Calculated properties

With PBEsol+U, we obtain for VCrO₄ (P4̄2₁m) (+2.4% biaxial strain in (100), no Poisson relaxation) a largest local magnetic moment (spin contribution) of 2.840 μ_B. When unstrained VCrO4 (VCrO4 type, Cmcm) is measured, the ordered moment is 2.1 μB (for Cr, neutron diffraction).
With GGA-PBE, we obtain for Fe₂TiHfH₂ (Amm2) ((001) plane strained biaxially by +1.6%) (remark: doubtful) a largest local magnetic moment (spin contribution) of 0.124 μ_B.
With r²SCAN, we obtain for Co₃FeSi₂O₈ (Imma) a largest local magnetic moment (spin contribution) of 3.670 μ_B.
Calculations on FeTl2V2O8 (P4bm) with PBE+U yield a largest local magnetic moment (spin contribution) of 3.680 μ_B.